crystal, space group, system, theory, remark, net spin moment of the cell [μB], largest spin moment on one atom [μB]
rhombohedral SbNiO₃, "R3, #146", "neutral Sb-on-Ni antisite defect (site 1 of 2), 40-atom host supercell", PBE, -, 1, 1.399
tetragonal W₃MoO₁₂, "P4mm, #99", "neutral vacant W site (site 3 of 3), 32-atom host supercell", revPBE, "doubtful: the moment doesn't fit the electron count, so bands are partly filled on this k-mesh", 5.807, 0.887